Q: What does BEEF-vdW, with faces that a learned potential relaxed and DFT didn't give for GdRhO3 (Pnma)?
A: The E_f (5 nm NP, from slabs relaxed by MLIP, not DFT) is -1.939 eV/atom.